DFT (r2SCAN) predicts that ScNi4In (Cmmm) (remark: without LO-TO splitting) has a maximum zone-center phonon frequency (no LO-TO splitting) of 347 cm⁻¹. r²SCANh gives B1 Mg3 N3 (P4/mmm) (+2% uniaxial deformation along [001]) a calculated band gap of 1.46 eV. hybrid DFT (HSE06) gives Pt1 Se8 Ta2 W1 (P3m1) a calculated band gap of 0.00 eV. DFT (LDA) predicts that Fe1 Mn2 Sn3 (Cmmm) has a net magnetic moment μ of 0.90 μB/atom. DFT (PBEsol) predicts that Cu2 O4 Sc1 Y1 (P-3m1) (lattice parameters set to ScCu₂InO₄ values) has a calculated smallest valence-to-conduction band gap at the same k-point of 2.405 eV. DFT (r2SCAN) predicts that Ra1 S2 (C2/c) has an average ε_∞ of 4.362 and a long-wavelength refractive index n_∞ averaged over polarisation directions of 2.088. PET-OMAD-S (machine-learned potential) gives Ag2 Au1 Ca6 Mg3 (Cmmm) a modulus of rigidity (Hill average) of 16.66 GPa, a Young's modulus E in the Hill approximation of 42.81 GPa, a maximum zone-centre vibrational frequency of the computational cell of 199.5 cm⁻¹, a ΔH_mix relative to Ca₂MgAu (P4/mmm) and Ca₂MgAg (P4/mmm) of -1.228 meV atom⁻¹, a ν_H of 0.285 and a polycrystalline longitudinal sound velocity of 3.831 km s⁻¹. DFT (r2SCAN) predicts that C2 Cd1 P1 Ti4 (P-6m2) has a formation enthalpy of -0.90 eV per atom.